crystal; symmetry; functional; me* [m0]
ordered Cs2Se0.5S0.5; #123; r2SCAN+rVV10; 0.36
Fr4PdSi2O7; #2; DFT (r2SCAN); 4.00
Mg3MnSe4; #31; r2SCAN+rVV10; 0.28
NdP3O9·3H2O; #174; DFT (r2SCAN); 0.54
SrZn2Br6; #15; r2SCAN+rVV10; 0.40
C6H8Br2O2S; #2; r2SCAN+rVV10; 1.10
Ca11Si9As16; #1; DFT (r2SCAN); 0.74
Ag3(NO3)2(SCN); #2; DFT (r2SCAN); 1.30
KErS2; #166; r2SCAN+rVV10; 0.54
Ac2SiI2; #166; r2SCAN+rVV10; 0.46
BaSrCdAsP; Cmc21; r2SCAN+rVV10; 0.22
ordered SnSe0.75S0.25; #6; r2SCAN+rVV10; 0.25
Y2HfO5; #62; DFT (r2SCAN); 0.57
Ca6Ge2O; #14; DFT (r2SCAN); 0.60
Sr6Co3FeO12; C2; r2SCAN+U; 21.00
NaFeCl3; #11; r2SCAN+U+rVV10; 16.00